Q: What does r2SCAN+rVV10 give for LaZn(100) [Pm-3m]/Ag2SiO3(001) [P2_12_12_1]?
A: The shortest interatomic distance across the interface is 2.29 Å and the interfacial dipole shift is -1.16 eV.

Task: estimate the a dielectric-dependent hybrid+SOC result for the interface of KTa0.5Nb0.5O3 with AgNbO3, pseudomorphic on KTa0.5Nb0.5O3(001).
Answer: valence band offset (KTa0.5Nb0.5O3 relative to AgNbO3) -0.760 eV, calculated E_g(KTa0.5Nb0.5O3) 3.29 eV and calculated E_g(AgNbO3) 2.24 eV

Task: estimate the DFT-PBEsol result for the (101) face of BiCuOTe [P4/nmm].
Answer: E_vac − E_F 3.7 eV

Task: estimate the r2SCAN+rVV10 with HSE06 band edges result for Fm-3m BaF2(111) on Fm-3m Mg2Si(111).
Answer: valence band offset (BaF2 relative to Mg2Si) -7.10 eV and conduction band offset (BaF2 relative to Mg2Si) 1.20 eV